Calculated properties

diffusion of H along the Σ9 (114)[1-10] symmetric tilt grain boundary of fcc Ir | RPBE (remark: the same calculation in r2SCAN missed its lab check) | migration activation energy E_m of the H interstitial along [1-10] 0.11 eV | migration activation energy E_m of the H interstitial along [22-1] 0.96 eV
H diffusion along the coincidence interface of Cu(111) with two sheets of graphene, 12 surface cells on 13 of graphene, rotated 16.1°, with graphene strained by -1.5% and -1.5% | rev-vdW-DF2 (remark: the same calculation in r2SCAN missed its lab check; an idealized interface) | migration activation energy E_m of the H interstitial along [-101] 0.17 eV | migration activation energy E_m of the H interstitial along [1-21] 0.17 eV